Simulation summary

DFT (r2SCAN) gives monoclinic Sc2Rh3Si5 [C2/c] an absorption of a small sphere in water (400 to 700 nm) of 13 μm²/μm³ and an absorption of a small sphere in water (700 to 1350 nm) of 5.5 μm²/μm³.
DFT (r2SCAN) predicts that monoclinic Au5Ge2Sb2 [C2/m] has an absorption of a small sphere in water (400 to 700 nm) of 16 μm²/μm³ and an absorption of a small sphere in water (700 to 1350 nm) of 4.0 μm²/μm³.
DFT (r2SCAN) gives orthorhombic Ba2Ga5Ge [Cmcm] an absorption of a small sphere in water (400 to 700 nm) of 13 μm²/μm³ and an absorption of a small sphere in water (700 to 1350 nm) of 4.5 μm²/μm³.
DFT (r2SCAN) predicts that orthorhombic NbRh2 [Cmmm] has an absorption of a small sphere in water (400 to 700 nm) of 7.2 μm²/μm³ and an absorption of a small sphere in water (700 to 1350 nm) of 2.6 μm²/μm³.